Ag24RuP7Te32 (Cm)
functional: r²SCAN+rVV10
maximum atomic magnetic moment μ_max: 0.38 μ_B
saturation magnetic polarisation Js: 0.00 T
energetic preference for ferromagnetism over the lowest-lying alternative ordering: -2 meV per magnetic atom

Ce5Hf2O12 (C2/m)
functional: r2SCAN
remark: the magnetic order is undecided
maximum atomic magnetic moment μ_max: 0.84 μ_B
saturation magnetic polarisation Js: 0.00 T

Mn2Pd3 (I4/mmm)
functional: r2SCAN
maximum atomic magnetic moment μ_max: 4.08 μ_B
saturation magnetic polarisation Js: 0.00 T
absolute value of the spin polarization at EF: 0.00 %
energetic preference for ferromagnetism over the lowest-lying alternative ordering: -151 meV per magnetic atom
measured: Mn2Pd3 (phase not stated): ordered moment 4.3 μB (for Mn, neutron diffraction)

Ni5Pd3 (P4/mmm)
functional: r2SCAN
remark: the magnetic order is undecided
maximum atomic magnetic moment μ_max: 0.90 μ_B
saturation magnetic polarisation Js: 0.54 T
absolute value of the spin polarization at EF: 68 %
energetic preference for ferromagnetism over the lowest-lying alternative ordering: 2 meV per magnetic atom

Mn4Fe3Al (R-3m)
functional: r2SCAN
maximum atomic magnetic moment μ_max: 3.45 μ_B
saturation magnetic polarisation Js: 1.46 T
absolute value of the spin polarization at EF: 12 %
energetic preference for ferromagnetism over the lowest-lying alternative ordering: -82 meV per magnetic atom

K2Li3FeO4 (P2_1/c)
functional: r²SCAN+U
maximum atomic magnetic moment μ_max: 3.71 μ_B
saturation magnetic polarisation Js: 0.00 T
energetic preference for ferromagnetism over the lowest-lying alternative ordering: -3 meV per magnetic atom

GdHf2N3 (P-3m1)
functional: r2SCAN
maximum atomic magnetic moment μ_max: 6.93 μ_B
saturation magnetic polarisation Js: 0.00 T
absolute value of the spin polarization at EF: 0.00 %
energetic preference for ferromagnetism over the lowest-lying alternative ordering: -6 meV per magnetic atom

Mn4SbAs3 (P-6m2)
functional: r2SCAN
maximum atomic magnetic moment μ_max: 3.79 μ_B
saturation magnetic polarisation Js: 1.17 T
absolute value of the spin polarization at EF: 7 %
energetic preference for ferromagnetism over the lowest-lying alternative ordering: 40 meV per magnetic atom

PtRu11O48 (C2)
functional: r²SCAN+rVV10
remark: the magnetic order is undecided
maximum atomic magnetic moment μ_max: 0.40 μ_B
saturation magnetic polarisation Js: 0.03 T
energetic preference for ferromagnetism over the lowest-lying alternative ordering: 0.0 meV per magnetic atom

MoSi15(CN2)8N16 (P1)
functional: r2SCAN
remark: the magnetic order is undecided
maximum atomic magnetic moment μ_max: 0.94 μ_B
saturation magnetic polarisation Js: 0.03 T
energetic preference for ferromagnetism over the lowest-lying alternative ordering: 0.0 meV per magnetic atom

MgCrTi(PO4)3 (R3c)
functional: r²SCAN+U
remark: the magnetic order is undecided
maximum atomic magnetic moment μ_max: 2.38 μ_B
saturation magnetic polarisation Js: 0.16 T
energetic preference for ferromagnetism over the lowest-lying alternative ordering: 0.0 meV per magnetic atom

Ba7Cu24MgO32 (Cm)
functional: r²SCAN+U
maximum atomic magnetic moment μ_max: 0.63 μ_B
saturation magnetic polarisation Js: 0.00 T

MgNi7C32O32 (R3)
functional: r²SCAN+rVV10
remark: the magnetic order is undecided
maximum atomic magnetic moment μ_max: 0.06 μ_B
saturation magnetic polarisation Js: 0.02 T
absolute value of the spin polarization at EF: 100 %

FeVTe2 (P2_1/c)
functional: r2SCAN
remark: the magnetic order is undecided
maximum atomic magnetic moment μ_max: 2.94 μ_B
saturation magnetic polarisation Js: 0.00 T

Cr2O(PO4) (C2/c)
functional: r²SCAN+U+rVV10
maximum atomic magnetic moment μ_max: 3.03 μ_B
saturation magnetic polarisation Js: 0.00 T
energetic preference for ferromagnetism over the lowest-lying alternative ordering: -100 meV per magnetic atom

Zr12Sn3VO32 (I-42m)
functional: r2SCAN
remark: the magnetic order is undecided
maximum atomic magnetic moment μ_max: 0.76 μ_B
saturation magnetic polarisation Js: 0.02 T
energetic preference for ferromagnetism over the lowest-lying alternative ordering: 0.0 meV per magnetic atom

Ba2GdMoO6 (C2/m)
functional: r²SCAN+U
maximum atomic magnetic moment μ_max: 6.83 μ_B
saturation magnetic polarisation Js: 0.00 T
energetic preference for ferromagnetism over the lowest-lying alternative ordering: -9 meV per magnetic atom

La2ZnFeO6 (C2/m)
functional: r2SCAN
maximum atomic magnetic moment μ_max: 3.12 μ_B
saturation magnetic polarisation Js: 0.00 T
energetic preference for ferromagnetism over the lowest-lying alternative ordering: -2 meV per magnetic atom

Ni8InB15O32 (P1)
functional: r²SCAN+U
maximum atomic magnetic moment μ_max: 1.73 μ_B
saturation magnetic polarisation Js: 0.00 T
energetic preference for ferromagnetism over the lowest-lying alternative ordering: -6 meV per magnetic atom

Y2Al3 (Fdd2)
functional: r2SCAN
maximum atomic magnetic moment μ_max: 0.03 μ_B
saturation magnetic polarisation Js: 0.02 T
absolute value of the spin polarization at EF: 13 %

Y12Ni6Pb (Im-3)
functional: r²SCAN+rVV10
remark: the magnetic order is undecided
maximum atomic magnetic moment μ_max: 0.08 μ_B
saturation magnetic polarisation Js: 0.04 T
absolute value of the spin polarization at EF: 14 %

TiTa2Se4 (C2/m)
functional: r²SCAN+rVV10
remark: the magnetic order is undecided
maximum atomic magnetic moment μ_max: 1.01 μ_B
saturation magnetic polarisation Js: 0.11 T
absolute value of the spin polarization at EF: 33 %
energetic preference for ferromagnetism over the lowest-lying alternative ordering: 5 meV per magnetic atom

VSe2 (vanadium diselenide) (P6_3/mmc)
functional: rev-vdW-DF2
remark: the magnetic order is undecided
maximum atomic magnetic moment μ_max: 0.75 μ_B
saturation magnetic polarisation Js: 0.00 T
absolute value of the spin polarization at EF: 0.00 %
energetic preference for ferromagnetism over the lowest-lying alternative ordering: -1 meV per magnetic atom

CaNi7Ge12O32 (Cm)
functional: r²SCAN+U
remark: the magnetic order is undecided
maximum atomic magnetic moment μ_max: 1.70 μ_B
saturation magnetic polarisation Js: 0.04 T
energetic preference for ferromagnetism over the lowest-lying alternative ordering: -1 meV per magnetic atom

DyCoSi (Pnma)
functional: r2SCAN
remark: 4f moments left out
maximum atomic magnetic moment μ_max: 1.05 μ_B
saturation magnetic polarisation Js: 0.00 T
absolute value of the spin polarization at EF: 0.00 %
energetic preference for ferromagnetism over the lowest-lying alternative ordering: -35 meV per magnetic atom

half-Heusler NbCoSb (F-43m)
functional: r²SCAN+rVV10
maximum atomic magnetic moment μ_max: 0.62 μ_B
saturation magnetic polarisation Js: 0.22 T
absolute value of the spin polarization at EF: 90 %
energetic preference for ferromagnetism over the lowest-lying alternative ordering: 18 meV per magnetic atom

Tl2Ni3F8 (R-3m)
functional: r²SCAN+U
remark: the magnetic order is undecided
maximum atomic magnetic moment μ_max: 1.75 μ_B
saturation magnetic polarisation Js: 0.33 T
energetic preference for ferromagnetism over the lowest-lying alternative ordering: 0.0 meV per magnetic atom

Zr6FeSn2 (P-62m)
functional: r2SCAN
maximum atomic magnetic moment μ_max: 1.81 μ_B
saturation magnetic polarisation Js: 0.00 T
absolute value of the spin polarization at EF: 0.00 %
energetic preference for ferromagnetism over the lowest-lying alternative ordering: -5 meV per magnetic atom

Sr16MnCr7Sb8O48 (I4/m)
functional: HSE06
maximum atomic magnetic moment μ_max: 3.33 μ_B
saturation magnetic polarisation Js: 0.01 T
energetic preference for ferromagnetism over the lowest-lying alternative ordering: -1 meV per magnetic atom

ilmenite-type CoMnO3
functional: r2SCAN
maximum atomic magnetic moment μ_max: 2.48 μ_B
saturation magnetic polarisation Js: 0.00 T
energetic preference for ferromagnetism over the lowest-lying alternative ordering: -108 meV per magnetic atom
measured: saturation magnetisation 0.161 T (ilmenite, 298 K)

Sc4ZrV23Ge24 (C2)
functional: r2SCAN
maximum atomic magnetic moment μ_max: 0.43 μ_B
saturation magnetic polarisation Js: 0.00 T
absolute value of the spin polarization at EF: 2 %

CaMnC (P4/nmm)
functional: r2SCAN
maximum atomic magnetic moment μ_max: 1.88 μ_B
saturation magnetic polarisation Js: 0.00 T
absolute value of the spin polarization at EF: 0.00 %
energetic preference for ferromagnetism over the lowest-lying alternative ordering: -12 meV per magnetic atom